DFT results

A substitutional Zn impurity at the Y site (Zn_Y) in bixbyite yttrium oxide (charge +1, spin 1, on the Y site with 6 O at a mean 2.28 Å, about C2 symmetry, nucleus: Y with 6 O at 2.24 to 2.33 Å, 2.26 Å from the atom with the most spin, mean of 2 alike) was studied in PBEsol on HSE06 geometries (remark: a lower, rearranged state exists; the isotropic part lacks core polarization), where its isotropic ⁸⁹Y hyperfine coupling a equals 3.53 MHz and its axial ⁸⁹Y hyperfine coupling b (A∥ = a + 2b) equals 0.09 MHz.